When a single gas-phase pair of neutral H and I atoms (lowest-energy electronic solution found, head-on encounter, energy as E_CM) is calculated with scalar-relativistic LDA (remark: not checked against measurements), the minimum internuclear distance at a collision energy of 1000 eV is 0.2082 angstrom and the minimum internuclear distance at a collision energy of 3000 eV is 0.1112 angstrom. When the gas-phase ion-pair formation e⁻ + EtSH → CH2SH⁺ + CH3⁻ + e⁻ (parent molecule: ethanethiol) is calculated with r2SCAN-D4//ωB97X-D3(BJ) (remark: not checked against measurements), the thermochemical onset at 0 K is 11.03 eV. We ran r2SCAN ΔSCF on r2SCAN+rVV10 geometries on a C atom (bonded to 2 H, N and C; C-N 1.41 Å, C-C 1.52 Å) of intact adsorbed trimethyl(pyrrolidino)silane on Ru(0001) surface with a 1/4 ML p(2×2) oxygen adlayer in hcp hollow sites (adsorbed at a surface density of 0.99 × 10¹⁴ per cm²) (remark: not checked against measurements) and found that its core-level C 1s binding-energy shift (relative to C bonded to 2 H, N and C in gaseous SiMe3(NC4H8), after adding the adsorbate-free surface's work function) is -0.70 eV, its initial-state part of the C 1s shift (relative to C bonded to 2 H, N and C in gaseous SiMe3(NC4H8), after adding the adsorbate-free surface's work function) is 1.93 eV and its final-state (screening) part of the C 1s shift (relative to C bonded to 2 H, N and C in gaseous SiMe3(NC4H8), after adding the adsorbate-free surface's work function) is -2.63 eV. We ran transition-state theory on HSE06-D3(BJ)//r2SCAN+rVV10 with a ωB97M-V cluster correction on the etch step (*Ge)(*GeCl)(*Si)SiCl + Cl2(g) → (*Ge)(*Si)SiCl2 + *GeCl2 (Cl2 breaking the Si-Ge dimer bond) on 2×1-reconstructed Si0.5Ge0.5(100) surface, one Cl per dimer atom (A = 1.22 nm² per surface cell) (remark: r2SCAN+rVV10 missed its lab check on barriers; a lower path may exist; one random arrangement of the alloy) and found that its log10 r (r in s⁻¹ per free site) from the gas phase at 1 Torr, 25 °C is -27.0, its log10 r (r in s⁻¹ per free site) from the gas phase at 1 Torr, 250 °C is -14.5, its log10 r (r in s⁻¹ per free site) from the gas phase at 1 Torr, 600 °C is -7.7, its lg(k/s⁻¹) at 25 °C, reactant already adsorbed is -19.9 and its lg(k/s⁻¹) at 250 °C, reactant already adsorbed is -6.5. We ran hybrid DFT (HSE06) on W on In's site next to a vacancy of In in InGaZnO4 (space group P2/m) (Ga and Zn ordered in rows, charge +1, spin 1/2, on the In site with 6 O at a mean 2.19 Å and the In site with 6 O at a mean 2.19 Å, about C1 symmetry, nucleus: Ga with 5 O at 1.87 to 2.16 Å, 4.78 Å from the atom with the most spin) (remark: the isotropic part lacks core polarization) and found that its isotropic hyperfine parameter a(⁶⁹Ga) is -3.31 MHz and its Ga-69 dipolar hyperfine constant A_dip (A∥ = A_iso + 2A_dip) is 0.22 MHz. We ran RPBE//rev-vdW-DF2 on the surface reaction SiH2Cl2_ads → SiH2Cl_ads + Cl_ads on single-crystal Cu(111) (remark: not checked against measurements) and found that its energy change of the surface reaction, each species adsorbed on its own is -0.27 eV. We ran DD-RSH-CAM on the Mo_i defect in monoclinic gallium oxide (remark: this charge state isn't settled) and found that its shortest Mo–O bond length, q = +6 is 1.72 angstrom, its shortest Mo–O bond length, q = +5 is 1.91 angstrom, its shortest Mo–O bond length, q = +4 is 1.97 angstrom, its shortest Mo–O bond length, q = +3 is 1.99 angstrom and its shortest Mo–O bond length, q = +2 is 1.99 angstrom. We ran LAK on r2SCAN geometries on a Ga atom (bonded to 4 O at 1.81 to 1.85 Å) in In-Ga-O in the amorphous phase (In:Ga at. ratio 1:1) (pristine, quenched model 3) (remark: such values missed their lab check; a learned potential made the glass; the sign means little, as η is near 1) and found that its C_Q(⁷¹Ga) is -5.7 MHz. When an In atom (bonded to 6 O at 2.08 to 2.50 Å) in In-Ga-O in the amorphous phase (In:Ga at. ratio 2:1) (pristine, quenched model 2) is calculated with LAK on r2SCAN geometries (remark: such values missed their lab check, which had only other elements; a learned potential made the glass), the ¹¹⁵In NMR quadrupolar coupling parameter C_Q is 234 MHz. We ran r2SCAN+rVV10 on a surface W atom (bonded to 10 W, and to C of the adsorbate; level with the adsorbate-free surface's top heavy atom; one of 2 alike) beside reacted Mo(CO)6 (split into C5MoO5 (on W) and CO (on W)) on bare W(110) (coverage 0.88 per nm²) (remark: other products may be lower) and found that its min. W-W bond distance is 2.65 angstrom, its d_max(W–W) is 3.19 angstrom and its bond length between surface W and adsorbate C is 2.59 angstrom. We ran ωB97M-V/SMD//B3LYP-D4 with 12 explicit outer waters on the monocation [Ag(NH3)2]⁺ in water solution (linear structure, 2S + 1 = 1) and found that its summed IAO partial charge of the outer waters is 0.07 e. When V8N (space group P42/mnm) (r²SCAN geometry) is calculated with HSE06 + Boltzmann transport with a constant mean free path (remark: the same calculation in r2SCAN missed its lab check; so anisotropic that a polycrystal's value can lie far from the mean), the weak-field ordinary Hall coefficient at 295 K with the magnetic field along the a axis is 1.87 ×10⁻¹⁰ m³/C, the R_H (ordinary, B → 0, B ∥ c, T = 295 K, negative if electron-like) is 1.40 ×10⁻¹⁰ m³/C and the ordinary ⟨R_H⟩ (295 K, B → 0, orientation average) is 1.71 ×10⁻¹⁰ m³/C.